Simulation summary

When oxygen-site carbon (C_O) in m-HfO2 (charge -1, spin 1/2, on the O site with 4 Hf at a mean 2.20 Å, about C1 symmetry, nucleus: O with 4 Hf at 2.12 to 2.29 Å, 2.68 Å from the atom with the most spin) is calculated with HSE (remark: this charge is never the stable one), the net p spin on the atom (in its PAW sphere) is 0.025 electrons. We ran HSE on the oxygen–germanium complex (O_i–Ge_Si) in α-quartz SiO2 (charge +2, spin 1, about C1 symmetry, nucleus: O with 2 Si at 1.57 to 1.65 Å, 3.32 Å from the atom with the most spin) and found that its net p spin on the atom (in its PAW sphere) is 0.013 electrons. When silicon-site hafnium (Hf_Si) in beta-Si3N4 (charge -1, spin 1/2, about Cs symmetry, nucleus: N with 3 Si at 1.72 to 1.76 Å, 3.19 Å from the atom with the most spin) is calculated with HSE, the net p spin on the atom (in its PAW sphere) is 0.020 electrons. We ran HSE on a vacancy of O in theta-Al2O3 (space group C2/m) (charge -1, spin 1/2, on the O site with 3 Al at a mean 1.79 Å, about Cs symmetry, nucleus: O with 4 Al at 1.88 to 1.98 Å, 4.4 Å from the atom with the most spin, mean of 2 alike) and found that its net p spin on the atom (in its PAW sphere) is 0.015 electrons. When an oxygen-on-nitrogen antisite defect (O_N) in sinoite (Si2N2O) (charge -2, spin 1/2, about C1 symmetry, nucleus: N with 3 Si at 1.71 to 1.82 Å, 1.82 Å from the atom with the most spin) is calculated with HSE (remark: this charge is never the stable one), the net p spin on the atom (in its PAW sphere) is 0.022 electrons.